According to r2SCAN on r2SCAN+rVV10 geometries, a surface Hf atom (bonded to 6 O; 0.9 Å below the adsorbate-free surface's top heavy atom) beside intact adsorbed SiF4 on bare monoclinic HfO2(001) (coverage 0.95 per nm²) (remark: the surface is metastable, as it has a lower form; at best metastable, as a reacted form is lower; a bond of the surface opens) has a ground-state Bader charge of Hf of 2.65 e and a Bader charge on core-ionised Hf, counting the hole's positive charge of 2.79 e.